formula & system & functional & remark & result \\
\hline
gas-phase oxidative addition RhCp(CO) + H2S → RhHCp(SH)(CO) & - & transition-state theory with Eckart tunneling on ωB97M-V//ωB97X-D3(BJ) & this method missed its lab check on rates; in ωB97M-V at 300 °C it's limited by collisions, so only an upper bound; overstated, as the saddle lies below the reactants; may be far slower at low pressure & log10 of the rate constant in cm³ molecule⁻¹ s⁻¹ (100 °C, high-pressure limit) -9.4; log10 of the rate constant in cm³ molecule⁻¹ s⁻¹ (200 °C, high-pressure limit) -9.3; log10 of the rate constant in cm³ molecule⁻¹ s⁻¹ (300 °C, high-pressure limit) -9.3; log10 of the rate constant in cm³ molecule⁻¹ s⁻¹ (400 °C, high-pressure limit) -9.3 \\
(101)-oriented α-cristobalite SiO₂ with 4.9 × 10¹⁴ surface OCH₃ groups/cm² & surface O atom (bonded to H and Si; donating an H bond to S; 1.3 Å below the adsorbate-free surface's top heavy atom) beside reacted EtSH (split into C3H8S (with CH3 from the slab, with no bond to the surface) and H (on O)), at a coverage of 0.61/nm² & r²SCAN on r²SCAN+rVV10 geometries & other products may be lower & Bader charge of O (ground state) -1.49 e; Bader charge of O (with the core hole, counting its charge) -0.87 e \\